orthorhombic Sr₂Ca₃Si₅ (space group Cmcm) by r2SCAN, for the best-conducting or the mean polarisation (remark: above a zero of ε1 at 0.77 eV that is too damped to count) -> energy of the lowest plasmon for the best-conducting or the mean polarisation 12.55 eV
tetragonal PtTe₄ (space group P4/m) by r2SCAN, for the best-conducting or the mean polarisation -> energy of the lowest plasmon for the best-conducting or the mean polarisation 5.87 eV
Rb5Ge2H4 (space group P-1) by r2SCAN, for the best-conducting or the mean polarisation -> energy of the lowest plasmon for the best-conducting or the mean polarisation 1.82 eV
Na7Cr4O8 (space group P-3m1), wavelength: 633, thickness: 10 by r2SCAN, for the best-conducting or the mean polarisation -> energy of the lowest plasmon for the best-conducting or the mean polarisation 2.07 eV, photon energy at which transitions between bands give an ε2 of 1 for the best-conducting or the mean polarisation 0.63 eV
trigonal Ge₂TeCl₃ (space group P3m1) by r2SCAN+rVV10, for the best-conducting or the mean polarisation (remark: above a zero of ε1 at 0.69 eV that is too damped to count) -> energy of the lowest plasmon for the best-conducting or the mean polarisation 8.80 eV
hexagonal Na₅Cd₁₂In₁₂ (space group P6̄m2) by r2SCAN, for the best-conducting or the mean polarisation -> energy of the lowest plasmon for the best-conducting or the mean polarisation 9.09 eV
Li2PdSn (space group F-43m) by r2SCAN, for the best-conducting or the mean polarisation (remark: above a zero of ε1 at 2.80 eV that is too damped to count) -> energy of the lowest plasmon for the best-conducting or the mean polarisation 13.09 eV
tetragonal RbNaMgSb (space group P4/nmm) by r2SCAN, for the best-conducting or the mean polarisation -> energy of the lowest plasmon for the best-conducting or the mean polarisation 1.15 eV
ZnAl2 (space group P4/nmm) by r2SCAN+rVV10, for the best-conducting or the mean polarisation -> energy of the lowest plasmon for the best-conducting or the mean polarisation 15.29 eV
monoclinic In₂SnTa₂O₆ (space group C2/m) by r2SCAN+rVV10, for the best-conducting or the mean polarisation -> energy of the lowest plasmon for the best-conducting or the mean polarisation 3.85 eV
Sc5HfTi2N8 (space group P2/m) by r2SCAN, for the best-conducting or the mean polarisation -> energy of the lowest plasmon for the best-conducting or the mean polarisation 1.94 eV
monoclinic Ho₈Bi₃O₈Te (space group C2/m) by r2SCAN, for the best-conducting or the mean polarisation -> energy of the lowest plasmon for the best-conducting or the mean polarisation 1.94 eV
tetragonal CaYSi₄ (space group I4̄m2) by r2SCAN, for the best-conducting or the mean polarisation -> energy of the lowest plasmon for the best-conducting or the mean polarisation 15.55 eV
orthorhombic MgHfZrN₃ (space group Imm2) by r2SCAN, for the best-conducting or the mean polarisation -> energy of the lowest plasmon for the best-conducting or the mean polarisation 2.23 eV
Ti10O13N3 (space group Cm) by r2SCAN, for the best-conducting or the mean polarisation -> energy of the lowest plasmon for the best-conducting or the mean polarisation 1.89 eV
orthorhombic Na₂H (space group Ibam) by r2SCAN+rVV10, for the best-conducting or the mean polarisation -> energy of the lowest plasmon for the best-conducting or the mean polarisation 2.81 eV
tetragonal Li₃Y₄MgSn₄Bi₄ (space group P4̄2m) by r2SCAN+rVV10, for the best-conducting or the mean polarisation (remark: above a zero of ε1 at 1.75 eV that is too damped to count) -> energy of the lowest plasmon for the best-conducting or the mean polarisation 13.72 eV
tetragonal Ta₃Te₂ (space group I4/mmm) by r2SCAN+rVV10, for the best-conducting or the mean polarisation (remark: above a zero of ε1 at 0.98 eV that is too damped to count) -> energy of the lowest plasmon for the best-conducting or the mean polarisation 20.23 eV
tetragonal Sr₄TiTa₃O₁₂ (space group P4/mmm), wavelength: 633, thickness: 10 by r2SCAN, for the best-conducting or the mean polarisation -> energy of the lowest plasmon for the best-conducting or the mean polarisation 2.05 eV
cubic Sc₄SbTe₃ (space group Pm3̄m) by r2SCAN, for the best-conducting or the mean polarisation (remark: above a zero of ε1 at 1.49 eV that is too damped to count) -> energy of the lowest plasmon for the best-conducting or the mean polarisation 16.41 eV
tetragonal CoGa₃ (space group P4₂/mnm) by r2SCAN, for the best-conducting or the mean polarisation (remark: above a zero of ε1 at 0.30 eV that is too damped to count) -> energy of the lowest plasmon for the best-conducting or the mean polarisation 14.71 eV
cubic NiCu₃Ga₄Al₄ (space group P4̄3m) by r2SCAN, for the best-conducting or the mean polarisation (remark: above a zero of ε1 at 2.13 eV that is too damped to count) -> energy of the lowest plasmon for the best-conducting or the mean polarisation 15.92 eV
hexagonal C₁₄H₃F₄ (space group P6̄) by r2SCAN, for the best-conducting or the mean polarisation -> energy of the lowest plasmon for the best-conducting or the mean polarisation 1.82 eV
orthorhombic Na₃Pd (space group Pnma) by r2SCAN, for the best-conducting or the mean polarisation -> energy of the lowest plasmon for the best-conducting or the mean polarisation 6.32 eV